Ni3Au3Sn2 (R-3m), +0.75% biaxial strain in the (11-20) plane by r2SCAN => average volume per atom 16.3 Å^3/atom